## adsorbate-free Ru (0001) facet, surface Ru atom (bonded to 9 Ru, and to N of the adsorbate; 0.1 Å above the adsorbate-free surface's top heavy atom; one of 2 alike) beside the adsorbed product of the step SiMe3(NMe2) → SiMe3* + NMe2*, coverage 0.99 per nm²
r2SCAN ΔSCF on r2SCAN+rVV10 geometries results
remark: its lab check passed, but had no case like this; the product may have lower forms
binding energy of the Ru 3d5/2 photoemission line (zero at the Fermi level, calibrated using one measured line): 279.80 eV
EB(Ru 3d5/2) − EB(substrate Ru 3d5/2): -0.19 eV
initial-state contribution to the Ru 3d5/2 core-level shift relative to the substrate peak: -0.15 eV
ΔBE_final(Ru 3d5/2) vs. substrate peak: -0.04 eV